Computed values

Calculations on tetragonal CuAlTe₂(001) on top of cubic CuI(100), coincidence cell 2 with r2SCAN+rVV10 with HSE06 band edges yield a ΔEv (CuAlTe₂ relative to CuI) of 0.00540 eV and a ΔEc (CuAlTe₂ relative to CuI) of -0.439 eV.
With r2SCAN, we obtain for Sn₃Zn₃Hg₄Tl₂O₁₆ in P2 a density of 8.76 g/cm^3, an energy relative to competing phases of 49 meV atom⁻¹ and an atomization energy per atom of 3.47 eV/atom.
With r2SCAN+rVV10, we obtain for a film of hexagonal BeO(101̄0) on trigonal SrMg₂As₂(101̄1) a work per unit area to separate the interface into two free surfaces of 0.614 J/m^2, a smallest cross-interface atomic separation of 2.07 Å and a dipole-induced potential shift at the interface of -0.0133 eV.
Calculations on the (202̄1) facet of Pt-In-Sn compound Pt₃In₂Sn in P6/mmm with r2SCAN yield a specific surface energy of 1.01 J/m^2.
With r2SCAN+rVV10 with HSE06 band edges, we obtain for orthorhombic LaGaO₃(100) on top of orthorhombic LaCrO₃(100) a ΔEv (LaGaO₃ relative to LaCrO₃) of -0.907 eV and a ΔEc (LaGaO₃ relative to LaCrO₃) of 0.191 eV.
With r2SCAN+rVV10 with HSE06 band edges, we obtain for cubic SrF₂(111) on top of hexagonal GaS(0001) a ΔEv (SrF₂ relative to GaS) of -3.37 eV and a ΔEc (SrF₂ relative to GaS) of 3.42 eV.
Calculations on P-3m1 TiSe2(0001) on Fm-3m CaTe(100) with r2SCAN+rVV10 (remark: this method failed a lab check: work of separation) yield a work per unit area to separate the interface into two free surfaces of 0.344 J/m^2.
With r2SCAN+rVV10, we obtain for a film of tetragonal LaOF(001) on cubic SrTiO₃(100) a work per unit area to separate the interface into two free surfaces of 2.00 J/m^2, a smallest cross-interface atomic separation of 1.96 Å and a dipole-induced potential shift at the interface of 0.160 eV.
With r2SCAN+rVV10, we obtain for ZrB₃ (zirconium boride) in R3̄m (partner: Al(001)) a Wad on Al(001) (r²SCAN+rVV10) of 2.58 J/m^2.
With r2SCAN+rVV10, we obtain for a film of hexagonal Ru(0001) on rhombohedral Ba₃As₂O₈(0001) (remark: this method failed a lab check: work of separation) a work per unit area to separate the interface into two free surfaces of 0.656 J/m^2.
With r2SCAN, we obtain for Ta2FeCoSb2 in P-4m2 a shear modulus of 86 GPa and a Young's modulus E of 223 GPa.
Calculations on the β-In₀.₂₅Ga₁.₇₅O₃/β-Al₁.₂₅In₀.₅Ga₀.₂₅O₃ interface, coherently strained to (010)-oriented β-Al₀.₂₅In₀.₂₅Ga₁.₅O₃ with a dielectric-dependent hybrid + SOC yield a ΔEc (β-Al₁.₂₅In₀.₅Ga₀.₂₅O₃ relative to β-In₀.₂₅Ga₁.₇₅O₃) of 0.643 eV, a theoretical energy gap of β-In₀.₂₅Ga₁.₇₅O₃ of 4.79 eV and a theoretical energy gap of β-Al₁.₂₅In₀.₅Ga₀.₂₅O₃ of 5.53 eV.
With r2SCAN+rVV10, we obtain for Cmcm Pd3Te2(010) on P42/nmc ZrO2(100), fit 2 a smallest cross-interface atomic separation of 2.34 Å and a dipole-induced potential shift at the interface of 0.676 eV.
Calculations on a film of cubic AgI(110) on monoclinic CuNbO₃(110), coincidence cell 2 with r2SCAN+rVV10 yield a work per unit area to separate the interface into two free surfaces of 0.372 J/m^2, a smallest cross-interface atomic separation of 2.23 Å and a dipole-induced potential shift at the interface of -0.345 eV.
Calculations on amorphous Si0.9Sr0.1O1.9 on GaN with r2SCAN with hybrid band edges (remark: a learned potential made the glass) yield a hole injection barrier of 1.37 eV.
With r2SCAN+rVV10, we obtain for R-3c Ni3C(10-14) on Fm-3m Ir(110) a work per unit area to separate the interface into two free surfaces of 5.21 J/m^2, a smallest cross-interface atomic separation of 2.03 Å and a contact potential difference V_CPD of -0.229 eV.